First-principles data

According to HSE06+D3, thiourea (CH4N2S) phase VI (Pnma) (at 6 GPa) has a calculated E_g (direct) of 4.124 eV and a hole conductivity effective mass (directional harmonic mean) of 1.381 m0. According to SevenNet-l3i5 (machine-learned potential), SrTiSb (I4/mmm) (remark: doubtful: it relaxed to a cell whose proportions differ from the given one's by over 8%) has a polycrystalline shear modulus in the Voigt-Reuss-Hill approximation of 19.38 GPa, an E_Hill of 49.88 GPa, a c11 of 67.48 GPa, a c12 of 30.13 GPa, a c13 of 28.31 GPa and a c33 of 48.30 GPa. At the DFT-HSE06 level, MgY3Sn2 (P4/mmm) shows a density of states N(E) averaged over approximately E_F ± 0.2 eV of 0.500 states/eV per atom. At the PET-OMat-S (machine-learned potential) level, Z-phase NbCrN ((100) biaxial strain, ε = -0.8%) shows a ΔE vs. the undeformed cell of 1.790 meV/atom and a mean in-plane stress (negative in compression) of -3.405 GPa.